Calculated properties

1. CrFO [Pmmn], scheme: MBD-FI, parts: layers: HSE06+MBD-FI (on r2SCAN+rVV10's structures) HSE06+MBD-FI exfoliation energy 21.9 meV/Å^2